{"formula": "gas-phase reaction P(tBu)3 → PH(tBu)2 + Me2C=CH2", "xc": "transition-state theory on r2SCAN-D4//PBE0-D3(BJ)", "remark": "not checked against measurements", "log10 of the first-order rate coefficient at the high-pressure limit, in s⁻¹, at 200 °C": -13.7, "log10 of the first-order rate coefficient at the high-pressure limit, in s⁻¹, at 300 °C": -8.8, "log10 of the first-order rate coefficient at the high-pressure limit, in s⁻¹, at 400 °C": -5.4}
{"formula": "gas-phase reaction Ti(OEt)4 → Ti(OH)(OEt)3 + C2H4", "xc": "transition-state theory on CCSD(T)//PBE0-D3(BJ)", "remark": "not checked against measurements", "log10 of the first-order rate coefficient at the high-pressure limit, in s⁻¹, at 200 °C": -16.2, "log10 of the first-order rate coefficient at the high-pressure limit, in s⁻¹, at 300 °C": -11.0, "log10 of the first-order rate coefficient at the high-pressure limit, in s⁻¹, at 400 °C": -7.3}
{"formula": "gas-phase reaction InH2(OMe) → InH + MeOH", "xc": "transition-state theory on ωB97M-V//PBE0-D3(BJ)", "remark": "not checked against measurements", "log10 of the first-order rate coefficient at the high-pressure limit, in s⁻¹, at 200 °C": -7.2, "log10 of the first-order rate coefficient at the high-pressure limit, in s⁻¹, at 300 °C": -3.5, "log10 of the first-order rate coefficient at the high-pressure limit, in s⁻¹, at 400 °C": -1.0}
{"formula": "gas-phase reaction SbH2F → SbH + HF", "xc": "transition-state theory on ωB97M(2)//PBE0-D3(BJ)", "remark": "not checked against measurements; the products need a change of spin", "log10 of the first-order rate coefficient at the high-pressure limit, in s⁻¹, at 200 °C": -11.5, "log10 of the first-order rate coefficient at the high-pressure limit, in s⁻¹, at 300 °C": -7.1, "log10 of the first-order rate coefficient at the high-pressure limit, in s⁻¹, at 400 °C": -4.0}
{"formula": "the gas-phase reaction Mo(OiPr)5 → MoH(OiPr)4 + Me2CO", "xc": "transition-state theory on r2SCAN-D4//PBE0-D3(BJ)", "remark": "not checked against measurements; the saddle lies below the separated products", "log10 of the first-order rate coefficient at the high-pressure limit, in s⁻¹, at 200 °C": -3.6, "log10 of the first-order rate coefficient at the high-pressure limit, in s⁻¹, at 300 °C": -0.6, "log10 of the first-order rate coefficient at the high-pressure limit, in s⁻¹, at 400 °C": 1.4}
{"formula": "gas-phase reaction AsH2(OMe) → AsH + MeOH", "xc": "transition-state theory on PBE0-D3(BJ)", "remark": "not checked against measurements; the products need a change of spin", "log10 of the first-order rate coefficient at the high-pressure limit, in s⁻¹, at 200 °C": -9.4, "log10 of the first-order rate coefficient at the high-pressure limit, in s⁻¹, at 300 °C": -5.4, "log10 of the first-order rate coefficient at the high-pressure limit, in s⁻¹, at 400 °C": -2.5}
{"formula": "the gas-phase reaction GaH2(OEt) → GaH3 + MeCHO", "xc": "transition-state theory on CCSD(T)//PBE0-D3(BJ)", "remark": "not checked against measurements; the saddle lies below the separated products", "log10 of the first-order rate coefficient at the high-pressure limit, in s⁻¹, at 200 °C": -1.5, "log10 of the first-order rate coefficient at the high-pressure limit, in s⁻¹, at 300 °C": 1.1, "log10 of the first-order rate coefficient at the high-pressure limit, in s⁻¹, at 400 °C": 2.9}
{"formula": "gas-phase reaction InH2(NEtMe) → InH3 + MeN=CHMe", "xc": "transition-state theory on PBE0-D3(BJ)", "remark": "not checked against measurements", "log10 of the first-order rate coefficient at the high-pressure limit, in s⁻¹, at 200 °C": -1.0, "log10 of the first-order rate coefficient at the high-pressure limit, in s⁻¹, at 300 °C": 1.5, "log10 of the first-order rate coefficient at the high-pressure limit, in s⁻¹, at 400 °C": 3.3}
{"formula": "gas-phase reaction Pb(NEt2)2 → PbH(NEt2) + EtN=CHMe", "xc": "transition-state theory on r2SCAN-D4//PBE0-D3(BJ)", "remark": "not checked against measurements", "log10 of the first-order rate coefficient at the high-pressure limit, in s⁻¹, at 200 °C": 1.8, "log10 of the first-order rate coefficient at the high-pressure limit, in s⁻¹, at 300 °C": 3.9, "log10 of the first-order rate coefficient at the high-pressure limit, in s⁻¹, at 400 °C": 5.3}
{"formula": "gas-phase reaction Sb(OEt)3 → SbH(OEt)2 + MeCHO", "xc": "transition-state theory on r2SCAN-D4//PBE0-D3(BJ)", "remark": "not checked against measurements", "log10 of the first-order rate coefficient at the high-pressure limit, in s⁻¹, at 200 °C": -5.3, "log10 of the first-order rate coefficient at the high-pressure limit, in s⁻¹, at 300 °C": -2.1, "log10 of the first-order rate coefficient at the high-pressure limit, in s⁻¹, at 400 °C": 0.2}
{"formula": "gas-phase reaction AlH2Me → AlH + CH4", "xc": "transition-state theory on PBE0-D3(BJ)", "remark": "not checked against measurements", "log10 of the first-order rate coefficient at the high-pressure limit, in s⁻¹, at 200 °C": -18.7, "log10 of the first-order rate coefficient at the high-pressure limit, in s⁻¹, at 300 °C": -12.9, "log10 of the first-order rate coefficient at the high-pressure limit, in s⁻¹, at 400 °C": -8.9}
{"formula": "the gas-phase reaction GeH3(NiPr2) → GeH3(NHiPr) + propene", "xc": "transition-state theory on ωB97M-V//PBE0-D3(BJ)", "remark": "not checked against measurements", "log10 of the first-order rate coefficient at the high-pressure limit, in s⁻¹, at 200 °C": -16.6, "log10 of the first-order rate coefficient at the high-pressure limit, in s⁻¹, at 300 °C": -11.3, "log10 of the first-order rate coefficient at the high-pressure limit, in s⁻¹, at 400 °C": -7.6}
{"formula": "gas-phase reaction ZnMe(NHMe) → ZnHMe + HN=CH2", "xc": "transition-state theory on r2SCAN-D4//PBE0-D3(BJ)", "remark": "not checked against measurements", "log10 of the first-order rate coefficient at the high-pressure limit, in s⁻¹, at 200 °C": -5.6, "log10 of the first-order rate coefficient at the high-pressure limit, in s⁻¹, at 300 °C": -2.4, "log10 of the first-order rate coefficient at the high-pressure limit, in s⁻¹, at 400 °C": -0.1}
{"formula": "gas-phase reaction Al(nBu)Cl2 → AlHCl2 + C4H8", "case": "C4H8: 1-butene", "xc": "transition-state theory on ωB97M(2)//PBE0-D3(BJ)", "remark": "not checked against measurements", "log10 of the first-order rate coefficient at the high-pressure limit, in s⁻¹, at 200 °C": -2.9, "log10 of the first-order rate coefficient at the high-pressure limit, in s⁻¹, at 300 °C": -0.1, "log10 of the first-order rate coefficient at the high-pressure limit, in s⁻¹, at 400 °C": 1.9}
{"formula": "gas-phase reaction SnMe3(OEt) → SnMe3(OH) + C2H4", "xc": "transition-state theory on r2SCAN-D4//PBE0-D3(BJ)", "remark": "not checked against measurements", "log10 of the first-order rate coefficient at the high-pressure limit, in s⁻¹, at 200 °C": -13.2, "log10 of the first-order rate coefficient at the high-pressure limit, in s⁻¹, at 300 °C": -8.5, "log10 of the first-order rate coefficient at the high-pressure limit, in s⁻¹, at 400 °C": -5.1}
{"formula": "the gas-phase reaction Sn(tBu)Cl3 → SnHCl3 + Me2C=CH2", "xc": "transition-state theory on CCSD(T)//PBE0-D3(BJ)", "remark": "not checked against measurements", "log10 of the first-order rate coefficient at the high-pressure limit, in s⁻¹, at 200 °C": -22.5, "log10 of the first-order rate coefficient at the high-pressure limit, in s⁻¹, at 300 °C": -16.2, "log10 of the first-order rate coefficient at the high-pressure limit, in s⁻¹, at 400 °C": -11.7}
{"formula": "the gas-phase reaction Sc(OtBu)3 → Sc(OH)(OtBu)2 + Me2C=CH2", "xc": "transition-state theory on CCSD(T)//PBE0-D3(BJ)", "remark": "not checked against measurements", "log10 of the first-order rate coefficient at the high-pressure limit, in s⁻¹, at 200 °C": -18.2, "log10 of the first-order rate coefficient at the high-pressure limit, in s⁻¹, at 300 °C": -12.8, "log10 of the first-order rate coefficient at the high-pressure limit, in s⁻¹, at 400 °C": -9.0}
{"formula": "the gas-phase reaction TiCl3(O2CH) → TiHCl3 + CO2", "xc": "transition-state theory on ωB97M(2)//PBE0-D3(BJ)", "remark": "not checked against measurements", "log10 of the first-order rate coefficient at the high-pressure limit, in s⁻¹, at 200 °C": -4.0, "log10 of the first-order rate coefficient at the high-pressure limit, in s⁻¹, at 300 °C": -0.9, "log10 of the first-order rate coefficient at the high-pressure limit, in s⁻¹, at 400 °C": 1.2}
{"formula": "gas-phase reaction Ga(nBu)Cl2 → GaHCl2 + C4H8", "case": "C4H8: 1-butene", "xc": "transition-state theory on PBE0-D3(BJ)", "remark": "not checked against measurements", "log10 of the first-order rate coefficient at the high-pressure limit, in s⁻¹, at 200 °C": -6.3, "log10 of the first-order rate coefficient at the high-pressure limit, in s⁻¹, at 300 °C": -2.9, "log10 of the first-order rate coefficient at the high-pressure limit, in s⁻¹, at 400 °C": -0.4}
{"formula": "the gas-phase reaction Ti(OMe)3(OiPr) → Ti(OH)(OMe)3 + propene", "xc": "transition-state theory on ωB97M(2)//PBE0-D3(BJ)", "remark": "not checked against measurements", "log10 of the first-order rate coefficient at the high-pressure limit, in s⁻¹, at 200 °C": -13.8, "log10 of the first-order rate coefficient at the high-pressure limit, in s⁻¹, at 300 °C": -9.0, "log10 of the first-order rate coefficient at the high-pressure limit, in s⁻¹, at 400 °C": -5.6}
{"formula": "the gas-phase reaction HfCp(OtBu)3 → HfCp(OH)(OtBu)2 + Me2C=CH2", "xc": "transition-state theory on r2SCAN-D4//PBE0-D3(BJ)", "remark": "not checked against measurements", "log10 of the first-order rate coefficient at the high-pressure limit, in s⁻¹, at 200 °C": -12.4, "log10 of the first-order rate coefficient at the high-pressure limit, in s⁻¹, at 300 °C": -8.0, "log10 of the first-order rate coefficient at the high-pressure limit, in s⁻¹, at 400 °C": -4.9}
{"formula": "gas-phase reaction Ga(tBu)Cl2 → GaHCl2 + Me2C=CH2", "xc": "transition-state theory on ωB97M(2)//PBE0-D3(BJ)", "remark": "not checked against measurements", "log10 of the first-order rate coefficient at the high-pressure limit, in s⁻¹, at 200 °C": -9.7, "log10 of the first-order rate coefficient at the high-pressure limit, in s⁻¹, at 300 °C": -5.8, "log10 of the first-order rate coefficient at the high-pressure limit, in s⁻¹, at 400 °C": -3.0}
{"formula": "gas-phase reaction GaMe2(NiPr2) → GaHMe2 + iPrN=CMe2", "xc": "transition-state theory on ωB97M(2)//PBE0-D3(BJ)", "remark": "not checked against measurements", "log10 of the first-order rate coefficient at the high-pressure limit, in s⁻¹, at 200 °C": -2.7, "log10 of the first-order rate coefficient at the high-pressure limit, in s⁻¹, at 300 °C": 0.1, "log10 of the first-order rate coefficient at the high-pressure limit, in s⁻¹, at 400 °C": 2.1}
{"formula": "gas-phase reaction Sn(vinyl)Cl3 → SnHCl3 + C2H2", "xc": "transition-state theory on ωB97M-V//PBE0-D3(BJ)", "remark": "not checked against measurements", "log10 of the first-order rate coefficient at the high-pressure limit, in s⁻¹, at 200 °C": -26.1, "log10 of the first-order rate coefficient at the high-pressure limit, in s⁻¹, at 300 °C": -19.1, "log10 of the first-order rate coefficient at the high-pressure limit, in s⁻¹, at 400 °C": -14.2}